{"compound": "honeycomb layered Co2Na3O6Sb", "method": "r2SCAN", "ρ_calc [g/cm^3]": 5.08, "cohesion energy [eV atom⁻¹]": 4.31}
{"compound": "C5NSc12", "space_group": "C2/m", "method": "r2SCAN", "elongation of the equilibrium morphology": 1, "flatness of the equilibrium crystal habit": 1.25, "fractional area of the dominant set of symmetry-equivalent faces on the Wulff polyhedron [%]": 34, "mean surface energy of the equilibrium morphology [J m-2]": 1.339, "formation energy of a 5-nanometer particle [eV atom⁻¹]": -0.515, "sphericity of the Wulff shape": 0.89}
{"compound": "FeSnF6", "space_group": "P-1", "method": "r²SCAN+U", "E_f [eV atom⁻¹]": -2.68}
{"compound": "triclinic nickel metavanadate", "method": "HSE06", "calculated E_gap [eV]": 3.08}
{"compound": "calcium zinc oxysulfide", "space_group": "P6_3mc", "system": "Sn_Ca center", "method": "the study of a defect (r²SCAN, against HSE06's band edges)", "defect formation enthalpy at mid-gap EF under the growth conditions most favourable to the defect [eV]": 1.29}
{"compound": "BiCaO6SrTb", "space_group": "P-1", "method": "r²SCAN+rVV10", "electron DOS mass [mₑ]": 0.66, "valence-band DOS effective mass [mₑ]": 5.14, "smallest vertical gap to the next band up among states near the conduction band edge [eV]": 0.07, "minimum directional electron effective mass [mₑ]": 0.59, "electron effective mass in the heaviest direction [mₑ]": 0.81, "abs(Ec↑ − Ec↓) [eV]": 0.00}
{"compound": "GeAsTe3", "space_group": "R-3", "method": "r²SCAN+rVV10", "E_f [eV atom⁻¹]": -0.02}
{"compound": "MgP2", "space_group": "Pna2_1", "method": "r²SCAN+rVV10", "mean atomic volume [Å3/atom]": 22.9}
{"compound": "KDyZnSe3", "space_group": "Cmcm", "method": "HSE06", "remark": "4f levels left out", "calculated E_gap [eV]": 2.98}
{"compound": "strontium phosphide", "space_group": "I-42d", "method": "HSE06", "calculated E_gap [eV]": 0.62}
{"compound": "Zr6Ga2O", "space_group": "Fm-3m", "method": "r2SCAN", "mean atomic volume [Å3/atom]": 18.9}
{"compound": "HfSnO4", "space_group": "P2/c", "system": "start: r²SCAN", "method": "G₀W₀@r²SCAN", "lowest direct r2SCAN+G0W0 bandgap [eV]": 5.72, "ΔEg (direct minus fundamental, G0W0 from r²SCAN) [eV]": 0.06}
{"compound": "Ti3Mo2Ge3", "space_group": "P63/mcm", "method": "r2SCAN", "average vacancy-set energy [eV]": 1.69}
{"compound": "AuO3Se", "space_group": "P-1", "method": "r²SCAN+D4", "calculated E_gap [eV]": 1.38}
{"compound": "BiFPbS2", "space_group": "P4/nmm", "method": "r²SCAN+rVV10", "bulk modulus K [GPa]": 58}
{"compound": "Bi2CaZn", "space_group": "I4/mmm", "method": "r²SCAN+rVV10", "ρ_calc [g/cm^3]": 8.02, "cohesion energy [eV atom⁻¹]": 2.70, "density of states at the Fermi level [per eV per atom]": 0.17}